When MnFe (space group Pm-3m, No. 221) is calculated with r2SCAN meta-GGA, the TDDFT reflectance at 58.4 nm is 10.5 %, the TDDFT reflectance at 30.4 nm is 0.52 %, the TDDFT absorption depth at 58.4 nm is 8.4 nm and the TDDFT absorption depth at 30.4 nm is 21.9 nm.
We ran DFT (PBEsol) on the (201) surface of HfMoO4 (space group C2/m) and found that its work function Φ is 5.15 eV.